Within PBEsol, HfSnGeSiO8 in Imm2 (remark: doubtful: the cell and its end members may not have kept one structure) is found to have a ΔE_mix vs. Imm2 Sn2GeSiO8 and Imm2 Hf2GeSiO8 of 5.538 meV per atom.

An ultrathin sheet of InS in C2/m (5 layers thick) was studied in HSE03, where its electron affinity (EA) equals 4.06 eV.

Within r²SCAN+rVV10, Hf2ZrTiTe8 in P2/m (remark: doubtful: it includes the strain energy of another functional's geometry) is found to have a ΔE_mix vs. P2/m Hf3TiTe8 and P2/m Zr3TiTe8 of -0.458 meV per atom.

Within PBE, the RuIrNiCu(110) surface in Pmm2 (thickness t = 6.5 Å) is found to have an E_vac − EF of 5.05 eV.